Q: What does CCSD(T)//PBE0-D3(BJ) give for the gas-phase reaction CF3 → CF2 + F?
A: The bond dissociation enthalpy (BDE) at 298 K is 345.7 kJ/mol.